When CuMo$_{7}$ (P4/mmm, tetragonal) is calculated with r²SCAN, the cell volume per atom is 15.3 A^3/atom.